According to DFT (PBE), O3PbTi in Pm-3m, #221 (cell parameters taken from PbZrO3) (remark: doubtful) has an average electron effective mass of 0.78 m0. At the DFT (r2SCAN) level, CN4Zr5 in C2/m, #12 (+1% isotropic strain within the (100) plane) shows a density of states within about 0.2 eV of the Fermi energy of 0.289 states/eV per atom, an energy difference ΔE with respect to the unstrained lattice of 3.681 meV per atom and an average in-plane stress (tensile positive) of 5.013 GPa. At the DFT (PBE) level, a sheet of GaSe shows a theoretical band-gap energy of 2.14 eV. According to DFT (PBEsol), ordered Mg0.5Zn0.5Se in P3m1, #156 ((0001) plane strained biaxially by +1.6%, remaining dimensions unchanged) has an average nearest-neighbor distance of 2.497 Å, a minimum distance from Mg to its nearest neighbors of 2.554 Å and a first-shell Mg bond distance (max.) of 2.605 Å. According to PBEsol+D3(BJ), ordered AlP0.25As0.75 in Amm2, #38 has a bulk modulus B0 of 80 GPa. At the DFT (PBEsol) level, ordered Mg0.5Cd0.25Zn0.25O in P4mm, #99 shows a lattice parameter a of 3.107 Å, a c of 8.784 Å, a theoretical density of 5.688 g/cc and an average nearest-neighbor distance of 2.095 Å. According to PET-MAD-S 1.6 (machine-learned potential), ordered Sn2CdSe1.5Te1.5 in P2/m, #10 (under an applied pressure of 4 GPa) has a volume per atom of 26.6 Å³/atom. At the GW (G₀W₀@PBE) level, AlBaHSi in P3m1, #156 (remark: doubtful: the step to a band edge, which was taken from another method's bands, may not hold here) shows a theoretical band-gap energy of 0.97 eV.